compound  case  theory  Al-Ni bond length (min) [angstrom]  length of the longest aluminum–nickel bond [angstrom]  minimum bond distance r_min(Al–Al) [angstrom]  maximum bond distance r_max(Al–Al) [angstrom]  surface–adsorbate Al–Cl bond length [angstrom]
clean NiAl(110) slab  surface Al atom (bonded to 6 Ni and 3 Al, and to Cl of the adsorbate; 0.1 Å above the adsorbate-free surface's top heavy atom; one of 4 alike) beside intact adsorbed TiCl4, coverage 1.08 per nm²  r2SCAN+rVV10  2.47  2.63  2.87  3.01  2.44